DFT results

| Formula | Space group | Case | Theory | Remark | Result |
|---|---|---|---|---|---|
| Si0.5Ge0.5(100), with OH on each dimer's Si and H on its Ge, on alternate sides of the row | - | reaction O-H* + TiCl4 → O-TiCl3* + HCl (first ligand exchange), 1.22 nm² cell | rev-vdW-DF2//r²SCAN+rVV10 | not checked against measurements; one random arrangement of the alloy | adsorption energy before reaction (negative if bound) -0.73 eV; reaction energy (from the separated reactants to the separated products) -0.42 eV; reaction energy (from the separated reactants to the separated products, at the best site found) -0.48 eV; reaction energy (from the separated reactants to the adsorbed products, before desorption) -0.59 eV; desorption energy of the gaseous product 0.16 eV |
| Ir | Fm-3m, no. 225 | (111) cleavage with H occupying interstitial sites on the fracture plane, 15.63 H per nm² or 1 per primitive cell of the plane, neutral cell, cut between atomic planes 2.22 Å apart | r²SCAN | not checked against measurements | relaxed work of separation (both faces together) 1.269 J/m² |
| Si–H bond cleavage in Si(SiH3)3-H (Si cluster model) by H2O in aqueous solution | - | 2 further explicit waters, in pure water, direct path with no adduct | B3LYP-D4/C-PCM | this method missed its lab check | Gibbs energy rise at 25 °C (between the two points that set ωB97M-V's barrier) 166.4 kJ/mol |
| clean W(110) surface | - | band of the bend of CH bonded to two C and Ru (mixed with the C-C stretch of CH bonded to two C and Ru; the 4th highest in wavenumber of 6 such; 2 modes per cell) at the reacting site after the step RuCp2 → Ru(C5H5)* + C5H5*, 1.1 nm² cell | GGA-PBEsol | not checked against measurements; the product may have lower forms | infrared intensity (per cell, field normal to the surface) 0.1 km/mol |